{"formula": "TiPd2Au2", "sg": "P21/m, monoclinic", "xc": "r2SCAN meta-GGA", "real part of the dielectric function at 633 nm": 9.3, "imaginary part of the dielectric function at 633 nm": 26}
{"formula": "CaGeSiO5", "sg": "C2/c, monoclinic", "xc": "HSE06 hybrid DFT", "computed electronic band gap [eV]": 5.73}
{"formula": "C12H11Cl3N3Ru", "sg": "P-1, triclinic", "xc": "r2SCAN+rVV10 shifted to the HSE06 gap", "computed optical absorption onset relative to Eg [eV]": 0.03, "direct absorption onset at α = 10 μm⁻¹ [eV]": 3.42, "linear absorption coefficient (direct transitions, 589 nm) [per μm]": 1.8, "ideal PCE at 0.5 μm absorber thickness (direct transitions only) [%]": 6.9}
{"formula": "Hf2Ga2Al", "sg": "C2/m, monoclinic", "xc": "r2SCAN meta-GGA", "Fermi-level density of states g(EF) in the presence of SOC [per eV per atom]": 0.41}
{"formula": "Ca2Zn4Ga3Al", "sg": "P-4m2, tetragonal", "xc": "r2SCAN meta-GGA", "resistivity–mean free path product along the worst axis [×10⁻¹⁶ Ω m²]": 14.7}
{"formula": "La2SnI2", "sg": "P-3m1", "xc": "HSE06 hybrid DFT", "computed minimum vertical gap between the valence and conduction bands [eV]": 0.66, "computed Eg^SOC [eV]": 0.27, "computed minimum direct band gap with spin-orbit coupling [eV]": 0.62}
{"formula": "K2BeF4", "sg": "Pnma, orthorhombic", "xc": "r2SCAN meta-GGA", "Pugh's ratio B/G": 1.90, "longitudinal sound velocity [km s⁻¹]": 4.75, "shear wave velocity [km s⁻¹]": 2.64, "average sound velocity [km s⁻¹]": 2.94, "Debye temperature [K]": 360, "minimum phonon thermal conductivity [W/m-K]": 0.95}
{"formula": "AgCdRhCl6", "sg": "P-31c, trigonal", "xc": "r2SCAN meta-GGA", "basal-plane hole effective mass [m_0]": 2.8, "hole mass parallel to the c-axis [m_0]": 1.7}
{"formula": "ZrNb2Pd9", "sg": "I4/mmm, tetragonal", "xc": "r2SCAN meta-GGA", "Drude plasma energy ħΩ_p [eV]": 4.10, "rms Fermi velocity ⟨v_F²⟩^(1/2) [×10⁵ m/s]": 5.32, "λ × ρ0 [×10⁻¹⁶ Ω m²]": 16.8, "minimum plasma frequency [eV]": 2.65, "ωp,max [eV]": 4.65, "ρλ product along the best axis [×10⁻¹⁶ Ω m²]": 12.8}
{"formula": "Hf4Ru2In5", "sg": "P2/m", "xc": "r2SCAN meta-GGA", "hyperbolic spectral bandwidth Δ(ħω) [eV]": 0.00, "average interband ε₂ between 800 and 2500 nm": 39}
{"formula": "CaAg2", "sg": "Imma, orthorhombic", "xc": "r2SCAN meta-GGA", "G [GPa]": 16.9, "Young's modulus of elasticity [GPa]": 46.1, "Poisson ratio": 0.36, "theoretical density [g/cc]": 6.15, "bulk modulus (K) [GPa]": 54.1, "AU": 0.58}
{"formula": "KPt2Pb2", "sg": "C2/m, monoclinic", "xc": "r2SCAN meta-GGA", "Fermi-level density of states g(EF) in the presence of SOC [per eV per atom]": 0.51}